Task: estimate the DFT (PBEsol) result for CaNiSi3 in Cmmm (remark: without LO-TO splitting).
Answer: maximum zone-center phonon frequency (no LO-TO splitting) 467 cm-1

Task: estimate the HSE06 hybrid DFT result for BaPb5ZrO8 in Immm.
Answer: calculated smallest direct gap 1.725 eV

Q: What does r2SCAN meta-GGA give for K3LuH2F4 in C2/m (remark: doubtful)?
A: The direction-averaged hole mass mh (harmonic mean) is 1.741 m0.

Q: What does HSE06 hybrid DFT give for SrGeBr6 in Fm-3m?
A: The volumetric mass density is 3.164 g/cm^3, the average distance from each atom to its closest neighbor is 2.545 Å, the lattice parameter a is 11.03 Å and the average first-shell bond length around the Br site is 2.474 Å.

Q: What does DFT (PBEsol) give for Sc4PSe3 in I4/mmm?
A: The bulk elastic modulus is 92 GPa.

Q: What does HSE06 hybrid DFT give for La3TaS7 in Cmcm ((001) plane strained biaxially by +3%, remaining dimensions unchanged)?
A: The average distance from each atom to its closest neighbor is 2.621 Å, the shortest bond length from S to its first coordination sphere is 2.423 Å and the maximum first-shell bond length around sulfur is 2.938 Å.

Task: estimate the HSE06 hybrid DFT result for Hg4ZnSeTe4 in I-4m2 (+2% (001) biaxial strain).
Answer: calculated smallest direct gap 0.158 eV

Q: What does HISS give for Ni3Sb2 in Ibam (-1% (001) biaxial strain)?
A: The volume is 15.1 Å³ per atom.

Q: What does HLE17 give for Ag3SO4F in P-43m (-1.2% (001) biaxial strain)?
A: The effective mass of electrons is 0.51 m0.

Task: estimate the r2SCAN meta-GGA result for ZrTiPd2Cu2Al2 in P-4m2 (uniaxially strained by +2.25% along [001]).
Answer: lattice parameter a 4.330 Å, c 6.442 Å, volumetric mass density 7.329 g/cm^3, average distance from each atom to its closest neighbor 2.664 Å, shortest bond length from Al to its first coordination sphere 2.629 Å and maximum first-shell bond length around aluminum 3.221 Å

Task: estimate the LAK result for YLu2Hg3 in P4/mmm.
Answer: electronic DOS in a window of about ±0.2 eV centered on the Fermi energy 0.620 states/eV per atom

Task: estimate the DFT (PBEsol) result for Ca2TlGaN2 in P4mm.
Answer: formation enthalpy -0.64 eV atom⁻¹

Task: estimate the DFT-LDA result for KInBiH in P3m1.
Answer: Voigt–Reuss–Hill shear modulus 14.56 GPa, VRH Young's modulus 36.15 GPa, second-order elastic constant C11 64.81 GPa, second-order elastic constant C12 22.43 GPa and second-order elastic constant C13 13.23 GPa

Task: estimate the DFT-LDA result for OsRhPtNi in Pmmm.
Answer: electronic DOS in a window of about ±0.2 eV centered on the Fermi energy 1.444 states/eV per atom and Fermi velocity averaged over the Fermi surface 3.149 10⁵ m/s

Task: estimate the AM05 result for SrCaZnP2 in Cmc21.
Answer: volume 22.9 Å³ per atom

Q: What does r2SCAN meta-GGA give for Ti2Mo2CN in Imm2 (-1.5% (100) biaxial strain)?
A: The lattice parameter a is 4.237 Å, the lattice parameter b is 4.209 Å, the c is 8.375 Å, the volumetric mass density is 6.976 g/cm^3, the average distance from each atom to its closest neighbor is 2.027 Å and the shortest bond length from Ti to its first coordination sphere is 2.002 Å.